Compound; Theory; Result
InSb deformed to −2% strain; golden rule with model ε(q) on k·p from HSE with spin-orbit coupling, exact exchange interpolated by composition; "log10 of the direct Auger recombination coefficient for electrons -26.31 cm⁶/s; log10 of the phononless hole Auger coefficient -25.95 cm⁶/s"
GaIn3As3Sb deformed to −2% strain; golden rule with model ε(q) on k·p from HSE with spin-orbit coupling, exact exchange interpolated by composition; "log10 of the direct Auger recombination coefficient for electrons -26.46 cm⁶/s; log10 of the phononless hole Auger coefficient -26.16 cm⁶/s"
Ga2In2As3P model; golden rule with model ε(q) on k·p from HSE with spin-orbit coupling, exact exchange interpolated by composition; log10 of the direct Auger recombination coefficient for electrons -29.28 cm⁶/s
GaIn3Sb4 at −0.7% strain; VASP (HSE06, coarse mesh); "log10 of the direct Auger recombination coefficient for electrons -26.35 cm⁶/s; log10 of the phononless hole Auger coefficient -26.32 cm⁶/s; min(ΔE_ΓX, ΔE_ΓL) 0.243 eV"
In4AsP3 deformed to +1.5% strain; VASP (HSE06, coarse mesh); "log10 of the direct Auger recombination coefficient for electrons -30.57 cm⁶/s; min(ΔE_ΓX, ΔE_ΓL) 0.894 eV"
Ga3InAs2Sb2 at −2% strain; golden rule with model ε(q) on k·p from HSE with spin-orbit coupling, exact exchange interpolated by composition; "log10 of the direct Auger recombination coefficient for electrons -27.80 cm⁶/s; log10 of the phononless hole Auger coefficient -26.56 cm⁶/s"
In4As3Sb at −1.2% strain; VASP (HSE06, coarse mesh); "log10 of the direct Auger recombination coefficient for electrons -25.54 cm⁶/s; log10 of the phononless hole Auger coefficient -25.87 cm⁶/s; min(ΔE_ΓX, ΔE_ΓL) 0.926 eV"
Ga3InAs4 deformed to +1% strain; VASP (mBJ); "log10 of the direct Auger recombination coefficient for electrons -30.23 cm⁶/s; log10 of the phononless hole Auger coefficient -28.64 cm⁶/s; min(ΔE_ΓX, ΔE_ΓL) 0.471 eV"
GaIn3As3P deformed to +2% strain; golden rule with model ε(q) on k·p from HSE with spin-orbit coupling, exact exchange interpolated by composition; log10 of the direct Auger recombination coefficient for electrons -28.43 cm⁶/s
AlIn3Sb4 deformed to +1.4% strain; VASP (HSE06, coarse mesh); "log10 of the direct Auger recombination coefficient for electrons -28.58 cm⁶/s; log10 of the phononless hole Auger coefficient -28.83 cm⁶/s; min(ΔE_ΓX, ΔE_ΓL) 0.412 eV"
GaInSb2 deformed to −1.5% strain; golden rule with model ε(q) on k·p from HSE with spin-orbit coupling, exact exchange interpolated by composition; log10 of the direct Auger recombination coefficient for electrons -27.08 cm⁶/s
In2PSb deformed to −2% strain; VASP (mBJ); "log10 of the direct Auger recombination coefficient for electrons -27.47 cm⁶/s; log10 of the phononless hole Auger coefficient -26.28 cm⁶/s; min(ΔE_ΓX, ΔE_ΓL) 0.481 eV"
GaInAs2 at −2% strain; golden rule with model ε(q) on k·p from HSE with spin-orbit coupling, exact exchange interpolated by composition; log10 of the direct Auger recombination coefficient for electrons -29.78 cm⁶/s
GaSb deformed to +1.25% strain; VASP (mBJ); "log10 of the direct Auger recombination coefficient for electrons -28.70 cm⁶/s; log10 of the phononless hole Auger coefficient -28.65 cm⁶/s; min(ΔE_ΓX, ΔE_ΓL) 0.224 eV"
Ga2PSb at −2% strain; VASP (mBJ); "log10 of the direct Auger recombination coefficient for electrons -29.60 cm⁶/s; log10 of the phononless hole Auger coefficient -29.21 cm⁶/s; min(ΔE_ΓX, ΔE_ΓL) -0.0142 eV"
GaIn3As4 deformed to −0.7% strain; golden rule with model ε(q) on k·p from HSE with spin-orbit coupling, exact exchange interpolated by composition; log10 of the direct Auger recombination coefficient for electrons -28.06 cm⁶/s